Computed values

Within PBEsol on r²SCAN geometries, Cu migration by the vacancy mechanism in Ti2CN in I41/amd (an ordered alloy, on Ti's site, paired with a vacancy of Ti) (remark: not checked against measurements; activation energies built on it missed their lab check) is found to have a 3D migration barrier of 3.50 eV and a maximum saddle-point energy of the dopant-moving jumps, with the lowest dopant–vacancy pair as zero of 0.79 eV.

The Mg_C defect in cubic diamond (C) (in its lowest form at each charge) was studied in DFT (r2SCAN), where its lowest principal value of the force dipole tensor at defect charge q = -1, Fermi level at the top of the valence band (positive when it dilates the crystal) equals 25.7 eV, its intermediate principal value of the force dipole tensor (elastic dipole, positive for dilation of the crystal) in the -1 charge state, EF at the valence band top equals 33.8 eV and its P1 in the -1 charge state for EF = Ev (elastic dipole principal values ordered P1 ≥ P2 ≥ P3, positive for dilatation of the crystal) equals 33.8 eV.

An As atom (bonded to 1 Ga at 2.47 Å, 1 As at 2.49 Å and 1 In at 2.65 Å; 2.3 Å from the defect's centre; 1.0 Å into the In0.5Ga0.5As from the interface) at a regular As-As bond with added H (charge +1; 1.4 Å into the In0.5Ga0.5As from the interface) in a stack of Al2O3 on As-terminated In0.5Ga0.5As(001) was studied in PBEsol ΔSCF on HSE06 geometries (remark: atoms' shifts narrowly missed their lab check; one small model of the interface; the alloy is an ordered stand-in), where its As 3d BE shift vs. the same atom without the defect equals 0.11 eV, its initial-state contribution to the As 3d core-level shift relative to the same atom without the defect equals 0.08 eV and its As 3d chemical shift due to final-state effects, relative to the same atom in the defect-free system equals 0.03 eV.

The etch step CH3Cl(g) → CH3 (on 1 Al and 1 N) + Cl (on 1 Al) (CH3Cl breaking its C-Cl bond) on clean (10-10) facet of AlN (0.93 nm² cell) was studied in r²SCAN+rVV10 (remark: charges from the smooth valence density), where its Bader charge on the reacting Al in the TS equals 2.39 e, its Bader charge on the reacting N in the TS equals -2.15 e, its Bader charge on the reacting C in the TS equals -0.02 e and its Bader charge on the reacting Cl in the TS equals -0.61 e.

gaseous InMe(NH3) (name: ammine(methyl)indium) was studied in ωB97X-D3(BJ), where its energy of zero-point vibrations equals 1.924 eV.

Within r²SCAN+rVV10, one He atom in SiO2 in non-crystalline form (remark: a learned potential made the glass) is found to have a gas permeation barrier, taken as the maximum insertion energy along the easiest path through the glass with respect to the free gas (median of 5 supercells) of 0.18 eV, an E_top − E_gas for permeation, ZPE included (highest point of the easiest path through the glass above the free-gas level, 5-cell median) of 0.22 eV, an energy barrier for diffusion along the easiest path through the glass (highest point minus lowest-energy site, median of 5 supercells) of 0.22 eV and a median ZPE-corrected diffusion barrier over 5 cells, from the most stable site to the highest point of the easiest path through the amorphous network of 0.25 eV.

Within harmonic transition-state theory on r²SCAN+rVV10//rev-vdW-DF2, the reaction CH2NH2* → CHNH2* + H* on Si-terminated NbSi2(10-12) (remark: the same calculation in rev-vdW-DF2 missed its lab check on barriers; the surface itself rearranges) is found to have a lg(k_fwd/s⁻¹) at 200 °C of 1.9, a lg(k_fwd/s⁻¹) at 300 °C of 3.8, a lg(k_fwd/s⁻¹) at 400 °C of 5.2 and a log10(k_rev/s⁻¹) at 300 °C, per site at unit coverages of 4.8.

gaseous Si(NCO)2⁺ (doublet, cation of: bis(isocyanato)silicon) was studied in ωB97X-D3(BJ), where its Si partial atomic charge (Hirshfeld) equals 0.81 e, its Hirshfeld charge on each isocyanato ligand equals 0.09 e, its Hirshfeld spin population ρ_spin(Si) equals 0.71 and its Hirshfeld spin population on each isocyanato ligand equals 0.14.